First-principles data

| Formula | Symmetry | System | Functional | Remark | Result |
|---|---|---|---|---|---|
| *HCOOH → *HCOO + *H on CH3*-precovered Ru(0001), 5.9 CH3* nm⁻² | - | supercell area of 1.02 nm² | RPBE//rev-vdW-DF2 | - | activation barrier from the adsorbed reactant 0.22 eV; reverse activation barrier from the separately adsorbed products 1.34 eV; energy of the transition state less that on the clean surface, both relative to the gas 0.05 eV |
| monoclinic HfO2 | P21/c | Nb on Hf's site next to Si on Hf's site, net spin 1 μB at charge 0 and 2 μB at charge -1, in a metastable form at charge 0 | r²SCAN | - | mass-weighted displacement ΔQ between the charge states (0/-1) 1.45 amu^½ Å; largest displacement of an atom between the charge states (0/-1) 0.10 Å |
| Al7BN8 | #8 | interstitial silicon (Si_i), ordered alloy, chemical potentials referenced to the elemental phases | r²SCAN with HSE06 band edges | a lower state may be missing; not checked against measurements | formation energy with Fermi level in mid gap 2.04 eV; most stable charge with Fermi level in mid gap 2 e |
| a regular As-As bond near the interface of Al2O3 on As-terminated In0.5Ga0.5As(001) | - | 1.2 Å into the In0.5Ga0.5As from interface 2, the lower As-terminated (001) face of In0.5Ga0.5As against Al2O3 | r²SCAN | one site in one model; shallow levels aren't counted; a lower state of another sort isn't counted | stable charge across the gap of In0.5Ga0.5As 0.00 e |
| a free-standing (10-10) film of 10 cation layers cut from α (corundum, R-3c) Ga2O3 | - | indexed on a 5.0 × 5.0 × 13.4 Å cell, with 7 H2O taken up on each face per 67 Å² cell | r²SCAN+rVV10 | not checked against measurements | energy relative to the bulk β (C2/m) phase and free H2O at 0 K -102.7 meV per cation; energy of the crystal that it was cut from relative to the bulk β (C2/m) phase -1.3 meV per cation |
| 2H-MoTe2 (P63/mmc) with V on 2% of the Mo sites (2.6×10²⁰ cm⁻³) | - | bulk layered crystal, periodic array of neutral dopants, at the undoped r2SCAN+rVV10 lattice, no spin-orbit coupling | LAK on r²SCAN+rVV10 geometries | not checked against measurements | magnetic moment per dopant 0.46 μB; magnetic moment on V 0.24 μB; magnetic moment on V's neighbors -0.07 μB |
| amorphous multicomponent oxide with In, Ga and Zn cations in a mole ratio of 3:1:2 | - | O atom (bonded to 4 In; 2.36 Å from the defect) at interstitial H (charge +1; as a hydroxyl; nearest metals Ga at 2.3 Å, In at 2.7 Å, In at 2.7 Å, In at 2.9 Å and In at 2.9 Å) | HSE06 on r²SCAN geometries | such values missed their lab check; a learned potential made the glass; includes a lasting rearrangement of the glass | quadrupole coupling C_Q of ¹⁷O -2.99 MHz |
| GaN | - | indium–fluorine complex (In_Ga–F_i), charge 0, spin 1/2, about C1 symmetry, nucleus: Ga with 4 N at 1.93 to 1.95 Å, 4.54 Å from the atom with the most spin | PBEsol on HSE06 geometries | this charge is never the stable one; the isotropic part lacks core polarization | isotropic ⁶⁹Ga hyperfine coupling a 19.0 MHz; axial ⁶⁹Ga hyperfine coupling b (A∥ = a + 2b) 4.26 MHz |
| Ru(CO)4 adsorbed on Ru/Si-terminated CsCl-type RuSi(110) precovered with 4.1 CO per nm² | - | supercell area of 0.97 nm² | r²SCAN+rVV10//rev-vdW-DF2 | the same calculation in rev-vdW-DF2 missed its lab check on clean surfaces; it may split as it lands | adsorption energy (negative if bound) -3.56 eV; change in adsorption energy from the clean surface (positive if weaker) 0.13 eV |
| (V_O + H) near the interface of amorphous Al2O3 with overlying orthorhombic Hf0.5Zr0.5O2(100) | - | a-Al2O3 side of interface 1, d = 0.0 Å | TASK | one site in one model; a metastable level in HSE06; the passivant doesn't stay bonded at the defect; its depth differs with its charge; the same calculation in HSE06 missed its lab check | transition level above valence band of orthorhombic Hf0.5Zr0.5O2 (+3/+2) 4.59 eV; transition level above valence band of orthorhombic Hf0.5Zr0.5O2 (+2/+1) 0.90 eV |
| reaction Al(CH3CH(CH2)CH3)(dmap)* → Al(dmap)* + CH3CH(CH2)CH3* on Al/Cu-terminated η2-CuAl(001) (axes b < c < a) | - | dmap: 1-dimethylamino-2-propoxide | harmonic transition-state theory on rev-vdW-DF2 | this method missed its lab check on barriers | log10 of the forward rate constant in s⁻¹ (200 °C) 3.9; log10 of the forward rate constant in s⁻¹ (300 °C) 5.5; log10 of the forward rate constant in s⁻¹ (400 °C) 6.6; log10 of the backward rate constant in s⁻¹ (300 °C, per site at unit coverages) 4.4 |
| reactant-side complex in the gas-phase protolytic ligand exchange ScCl3 + CH3C(O)OH → Sc(CH3C(O)O)Cl2 + HCl | - | singlet state | ωB97X-D3(BJ) | - | entropy at 298 K and 1 bar relative to the separated reactants -161.0 J/(mol K); total Hirshfeld charge on the first reactant's atoms -0.25 e |
| V_Al near the interfaces of SiO2 on polar-terminated Al0.25Ga0.75N | - | interface 1 (SiO2 against metal-polar (0001) Al0.25Ga0.75N), 5.8 Å into Al0.25Ga0.75N, bonded to 4 N | HSE | one site in one model | net spin moment (charge state -2) 1 μB; shortest distance across the vacancy, N-N (charge state -2) 3.44 Å; largest Hirshfeld spin of one atom, on N (charge state -2) 0.75 μB |
| Ga-Zn-O in the amorphous phase (Ga:Zn at. ratio 1:1) | - | O atom (bonded to 1 Ga and 2 Zn; 2.05 Å from the defect) at interstitial H (charge -1; as a hydroxyl; nearest metals Zn at 2.4 Å, Zn at 2.5 Å, Ga at 2.6 Å, Ga at 2.8 Å and Zn at 3.0 Å) | r²SCAN | such values missed their lab check; a learned potential made the glass; metals trap two of the electrons; includes a lasting rearrangement of the glass | quadrupole coupling C_Q of ¹⁷O 4.80 MHz; field-gradient asymmetry η 0.53 |
| beta-Si3N4 | - | oxygen–hydrogen complex (O_N–H_i), N site, CN = 3 (Si), d_avg = 1.73 Å, M = 1 μB (q = -1), 0 μB (q = -2), metastable at q = -2 | DD-r²SCAN | one charge is never the lowest (negative U); a lower electronic state was found; the pair isn't bound at some charges; such values missed their lab check | relaxation energy (charge -1, from the geometry of charge -2) 2.16 eV; Huang Rhys factor (charge -1, from the geometry of charge -2) 42; effective phonon energy (charge -1, along the -1/-2 configuration coordinate) 48 meV; relaxation energy (charge -2, from the geometry of charge -1) 1.67 eV; Huang Rhys factor (charge -2, from the geometry of charge -1) 29; effective phonon energy (charge -2, along the -1/-2 configuration coordinate) 54 meV |
| glassy WO3 | - | reaction W-O + NH3 → W-NH2 + H-O of one molecule with one W-O bond, for one 1.83 Å W–O bond selected for low product energy, attacked W coordinated by 6 O, leaving O by 2 W, W–O–W angle 112° | PBE0-D3(BJ) on r²SCAN+rVV10 geometries | the same calculation in r2SCAN+rVV10 missed its lab check on reaction energies; a learned potential made the glass; other bonds change too; its cells are open ones, with large voids; the search is unsure in glasses with a metal; the attacked bond doesn't fully break | reaction energy (from the free gas and the empty glass, negative if favourable) -0.35 eV |
| bare RuAl(110) | - | ordered monolayer of the phosphonic acid C6H6F9O3P (R-PO(OH)2 → RPO3H* + ½ H2, R = 1H,1H,2H,2H-perfluorohexyl), 2.66 molecules per nm², 1 per cell | BEEF-vdW on rev-vdW-DF2 geometries | not checked against measurements; r2SCAN+rVV10's magnetism here may be an artefact | reaction energy per molecule (from the uncoated surface and the gas, negative if favourable) -2.00 eV; work function of the uncoated surface 4.91 eV |
| decomposition of surface-bound CCHCHC(O)CCHCHC to surface-bound CCHCHCCCHCHC and oxygen adatom on Pt(111) | - | - | r²SCAN+rVV10//rev-vdW-DF2 | the same calculation in rev-vdW-DF2 missed its lab check | activation barrier from the adsorbed reactant 1.57 eV |
| chd adsorbed on Mo(110) precovered with 1.7 C6H6 per nm² | - | 1.75 nm² cell, chd: 1,3-cyclohexadiene | RPBE//rev-vdW-DF2 | the same calculation in rev-vdW-DF2 missed its lab check on clean surfaces; the clean surface's cell may differ in width | change in adsorption energy from the clean surface (positive if weaker) 0.42 eV |
| monoclinic ZrO2 | - | O vacancy, oxygen site of coordination number 4, charge state +2, defects at 1E20/cm3, phonon scattering by carriers ignored | HSE06 (partly with r²SCAN force constants) + T-matrix and Boltzmann transport | the same calculation in r2SCAN missed its lab check on dopants that give free carriers; the defect's scattering is probably a little low; the host's anharmonic force constants fit less well than usual; a lower structure may have been missed; this charge state may not be the stable one | mean phonon-defect scattering rate (1.5 THz) 2.6 ns⁻¹; mean phonon-defect scattering rate (2 THz) 8.6 ns⁻¹; mean phonon-defect scattering rate (3 THz) 100 ns⁻¹ |
| amorphous In-Ga-Zn oxide (In:Ga:Zn = 3:1:1) | - | O atom (neighbours Zn at 2.02 Å (which has 5 O), In at 2.18 Å (6 O), In at 2.25 Å (6 O), In at 2.25 Å (6 O)), defect-free, quenched sample 7, 1 eV broadening, energy scale calibrated to ZnO's measured peak | r²SCAN with half a core hole | such values missed their lab check; a learned potential made the glass | onset of the O K-edge absorption (where the cross-section reaches 0.25 Mb) 531.78 eV; centroid of the O K-edge absorption (over 528 to 548 eV) 538.14 eV; peak energy of the O K-edge absorption (1st of 2 peaks) 533.6 eV; peak energy of the O K-edge absorption (2nd of 2 peaks) 539.0 eV |
| Pd | #225 | under [100] uniaxial tensile stress | r²SCAN | a lower, probably false magnetic state was set aside; past the first instability in r2SCAN | true tensile stress (at 7.5% tensile strain) 5.59 GPa; true tensile stress (at 10% tensile strain) 8.23 GPa; true tensile stress (at 12.5% tensile strain) 11.2 GPa; true tensile stress (at 15% tensile strain) 14.1 GPa; true tensile stress (at 17.5% tensile strain) 16.7 GPa; true tensile stress (at 20% tensile strain) 18.9 GPa |
| C | Fd-3m | Be on C's site next to a vacancy of C, in its lowest form at each charge | HSEsol | - | transition level above valence band (-1/-2) 2.76 eV; pressure coefficient of the transition level's height above the valence band (-1/-2) 6 meV/GPa; pressure coefficient of the transition level's depth below the conduction band (-1/-2) -1 meV/GPa |
| the gas-phase protolysis Ta(NH2)I4 + NH3 → Ta(NH2)2I3 + HI | - | - | r²SCAN-D4//ωB97X-D3(BJ) | the same calculation in ωB97M-V missed its lab check on transition metals' reaction enthalpies | reaction enthalpy at 298 K 29.0 kJ/mol |